First-principles data

trigonal Si7Sn (space group P3m1, #156), In substituting for Si (In_{Si}) (site 1 of 7), 1 out of 28; DFT (r2SCAN); substitution energy 0.88 eV